{"compound": "Al2PAs", "space_group": "No. 156", "system": "neutral As antisite on the P site (AsP), 36-atom supercell at +1.2% equibiaxial strain parallel to (0001), pure elements as reservoirs", "method": "GGA-PBE", "formation energy [eV]": 0.2}
{"compound": "LaPt2Si2", "space_group": "No. 139", "system": "neutral interstitial La (La_i), relative to the pure elements, supercell of 25 atoms", "method": "GGA-PBEsol", "formation energy [eV]": 4.4}
{"compound": "Cd3ZnSeTe3", "space_group": "No. 160", "system": "neutral Cd antisite on the Zn site (CdZn), relative to the pure elements, supercell of 32 atoms", "method": "r²SCAN", "formation energy [eV]": 0.0}
{"compound": "NbP (niobium phosphide)", "space_group": "No. 109", "system": "neutral Li interstitial (Li_i), 36-atom simulation cell, P-rich chemical potentials", "method": "PET-MAD-S 1.6 (machine-learned potential)", "formation energy [eV]": 0.8}